[r²SCAN] TcMo3Sc17O35F (P1): modulus of elasticity in shear = 79 GPa, Young's modulus E = 206 GPa
[r²SCAN+rVV10] In4IrRh3 (Im-3m): modulus of elasticity in shear = 30.8 GPa, Young's modulus E = 87.6 GPa
[r²SCAN] Hf2ScMgN4 (Pmma): modulus of elasticity in shear = 178 GPa, Young's modulus E = 426 GPa
[r²SCAN] Ga13Tb4 (P2/m): modulus of elasticity in shear = 49 GPa, Young's modulus E = 121 GPa